Simulation summary

unsupported 8-cation-layer ZrO2 (011) slab cleaved from the monoclinic P21/c phase, peroxide-type oxygen adsorption on both sides, 1 O per side per 38 Å² cell by r2SCAN+rVV10 (remark: not checked against measurements) => effective coordination number (ECN) in cation layer 1 from the surface, top and bottom averaged 5.9, effective coordination number (ECN) in cation layer 2 from the surface, top and bottom averaged 6.3, effective coordination number (ECN) in cation layer 3 from the surface, top and bottom averaged 6.8, effective coordination number (ECN) in cation layer 4 from the surface, top and bottom averaged 6.7
freestanding (011)-oriented HfO2 thin film 8 cation layers thick, cut from the ferroelectric orthorhombic Pca2_1 phase, polar axis [001], 37 Å² surface cell with 1 × (N substituted for O on the P+ surface, H⁺ adsorbed on the P− surface) by r2SCAN+rVV10 (remark: not checked against measurements) => effective coordination number in cation layer 1, counted from the positively polarized surface 5.2, effective coordination number in cation layer 2, counted from the positively polarized surface 6.6, effective coordination number in cation layer 3, counted from the positively polarized surface 6.8, effective coordination number in cation layer 4, counted from the positively polarized surface 6.7, effective coordination number in cation layer 5, counted from the positively polarized surface 6.8, effective coordination number in cation layer 6, counted from the positively polarized surface 6.7
a free-standing (010) film of 6 cation layers cut from polar orthorhombic (Pca21) Hf0.5Zr0.5O2, polar axis c, Hf and Zr in alternate planes, with 1 × (O added as a peroxide) on each face per 27 Å² cell by r2SCAN+rVV10 (remark: not checked against measurements) => layer-resolved ECoN, cation layer 1 from the higher-E_vac surface 6.1, layer-resolved ECoN, cation layer 2 from the higher-E_vac surface 6.2, layer-resolved ECoN, cation layer 3 from the higher-E_vac surface 6.8, layer-resolved ECoN, cation layer 4 from the higher-E_vac surface 6.8, layer-resolved ECoN, cation layer 5 from the higher-E_vac surface 6.1, layer-resolved ECoN, cation layer 6 from the higher-E_vac surface 5.9